Simulation summary

## Fe69B18Nb7Ge6 glass
r²SCAN results
remark: a learned potential made the glass
density: 7.530 g/cm3
average number of nearest neighbors per atom: 12.025
average bond length: 2.513 angstrom
formation energy per atom (E_form): 0.012 eV atom⁻¹